Within HSE06 (relaxed in HSE06), a substitutional chlorine impurity (Cl_O) in an amorphous oxide of In and Zn in the atomic ratio 1:5 (at the oxygen site bound to zinc at 1.98 and 2.01 Å and to indium at 2.16 and 2.23 Å prior to defect formation) (remark: a learned potential made the glass; not checked against measurements; one site in one model; may include the glass's own relaxation) is found to have a Fermi level, counted upwards from the conduction band minimum, at which the ion takes two electrons and parts into a neutral O vacancy and a distant ion (charge +1) of 0.88 eV. the Cl_O defect in melt-quenched amorphous InGaZnO4 (quench rate: 3 K/ps) (at the oxygen site whose three bonds to gallium measured 1.89, 1.89 and 1.92 Å before defect formation) was studied in DD-PBE0 (remark: a learned potential made the glass; not checked against measurements; one site in one model; includes a lasting rearrangement of the glass), where its Fermi level, counted upwards from the conduction band minimum, at which the ion takes two electrons and parts into a neutral O vacancy and a distant ion (charge +1) equals 0.48 eV.